Calculated properties

formula; symmetry; system; theory; remark; result
non-crystalline InGaZnO4 formed by cooling at 3 kelvin per picosecond; -; "Zn atom (bonded to 4 O; 2.68 Å from the defect) at an O vacancy (charge +2; the missing O was bonded to 3 In and 1 Zn; nearest metals In at 2.2 Å, In at 2.3 Å, In at 2.6 Å, Zn at 2.7 Å and Ga at 3.1 Å)"; DFT-r2SCAN; "not checked against measurements; a learned potential made the glass; without the cell's charged background, about 0.2 eV higher per unit of positive charge; with the core hole its sign may differ"; "initial-state Zn 1s binding-energy shift (relative to its element's mean in the defect-free film) 0.50 eV; initial-state Zn 1s binding-energy shift (relative to the same atom without the defect) 0.48 eV"
tetragonal (P42/nmc) ZrO2 with Ca on 3.12% of the cation sites and compensating vacancies on 1.56% of the O sites; -; clamped to the polar phase's (001) plane at -1% biaxial strain, in its own lowest orientation, one quasi-random Zr31CaO63 cell; r2SCAN+rVV10; -; "effective coordination number of Ca 6.7; mean bond length of Ca 2.311 Å; effective coordination number of Zr 6.6; mean bond length of Zr 2.148 Å; effective coordination number of O 3.4; mean bond length of O 2.151 Å"
amorphous multicomponent oxide with In, Ga and Zn cations in a mole ratio of 1:3:2; -; Zn atom (bonded to 4 O at 1.87 to 2.03 Å), quenched sample no. 5, free of defects; HSE06 on r2SCAN geometries; "such values missed their lab check; a learned potential made the glass"; quadrupole coupling C_Q of ⁶⁷Zn -17.2 MHz
sublimation Ga2(C6H14NO)2(Me)4(s) → Ga2(C6H14NO)2(Me)4(g) (C6H14NO has SMILES CNCC(C)(C)C[O-]); -; molecular crystal, P21/c symmetry, primitive-cell Z = 2, hypothetical structure with the Al analogue as template; rev-vdW-DF2; "this method missed its lab check on differences between like compounds; this functional's sublimation energies depend on the pseudopotentials"; "static sublimation energy (no vibrations) 135.8 kJ/mol; sublimation enthalpy at 298 K (estimated as the static energy minus 2RT) 130.8 kJ/mol; energy to separate the crystal into unrelaxed molecules 142.7 kJ/mol; energy change of a free molecule on relaxing from its shape in the crystal -6.9 kJ/mol"
gas-phase formation of W(C2H5)Cl5 and Al(C2H5)2Cl from WCl6 and Al(C2H5)3 via ligand exchange; -; -; transition-state theory with Eckart tunneling on ωB97M-V//ωB97X-D3(BJ); not checked against measurements; "log10 of the reaction probability per collision (100 °C, high-pressure limit) -14.9; log10 of the reaction probability per collision (200 °C, high-pressure limit) -13.1; log10 of the reaction probability per collision (300 °C, high-pressure limit) -11.9; log10 of the reaction probability per collision (400 °C, high-pressure limit) -11.0"
GaN; P63mc; substitutional Sn on the Ga site at a mixed-type threading dislocation with b = a + c, 1/3⟨11-23⟩ dislocation on (1-100), line parallel to [0001], energetically preferred core among those found, defect–defect distance along the line 10.4 Å; DFT-r2SCAN; -; "distance from Sn to its nearest atom (at the core, charge +1) 2.06 Å; Löwdin charge of Sn (at the core, charge +1) 1.48 e; distance of its best site from the core's centre (charge +1) 2.2 Å; excess Voronoi volume of its best site in the clean core (charge +1) -5.2 %"
gas-phase reaction TiCp(OiPr)3 → TiCp(OH)(OiPr)2 + propene; -; -; ωB97M-V//PBE0-D3(BJ); not checked against measurements; "reaction enthalpy at 298 K 72.4 kJ/mol; Gibbs energy of reaction at 298 K and 1 bar 19 kJ/mol; Gibbs energy of reaction at 500 K and 1 bar -20 kJ/mol; Gibbs energy of reaction at 700 K and 1 bar -59 kJ/mol"
α-PbO2-type polymorph of TiO2 with 6 substitutional Sn (Ti site) per 8 TiO2 units; -; one quasi-random cell, stress-free, space group Pc; r2SCAN+rVV10; "not checked against measurements; the α-PbO2-type cell's phonons weren't tested"; "mean bond length of Sn 2.059 Å; effective coordination number of Sn 5.9; mean bond length of Ti 1.942 Å; effective coordination number of Ti 5.2"
gaseous IrCl4; -; -; PBE0-D3(BJ); a ground state's spin is unsure; "dipole moment 0.00 D; HOMO energy -8.72 eV; theoretical HOMO-LUMO gap 2.99 eV; zero-point energy 13.2 kJ/mol; standard entropy at 298 K 379 J/(mol K); harmonic wavenumber of the strongest infrared band 400 cm-1"
amorphous multicomponent oxide with In, Ga and Zn cations in a mole ratio of 2:2:1; -; "O atom (bonded to 1 In, 1 Ga and 2 Zn; 3.45 Å from the defect) at interstitial H (charge -1; as a hydroxyl; nearest metals Zn at 2.3 Å, Ga at 2.4 Å, Ga at 2.4 Å, In at 2.8 Å and In at 2.9 Å)"; HSE06 on r2SCAN geometries; "such values missed their lab check; a learned potential made the glass; it may ionize in a larger cell; metals trap two of the electrons, and in HSE06 such forms are almost never as stable as charge +1"; quadrupole coupling C_Q of ¹⁷O 1.74 MHz
bare (0001) surface of α-Al2O3; -; ordered monolayer of the sulfonic acid C8H18O3S (R-SO3H → RSO3* + H*, R = octyl, H* on a surface anion), molecules packed at 5.11 per nm², 1 to a cell; rev-vdW-DF2; this kind of calculation missed its lab check; monolayer thickness (from the uncoated surface's top atom to the molecules', not counting H) 11.7 Å
Ag solute atom at the [1-10]-axis Σ11 symmetric tilt CSL boundary on the (332) plane of fcc Cu; -; one solute per 1.20 nm² of boundary area; DFT-PBEsol; only its sign in r2SCAN was checked against measurements; Rice-Wang change in the work of separation per solute atom (negative if embrittling) (solute at its most stable site on either fracture surface) -0.24 eV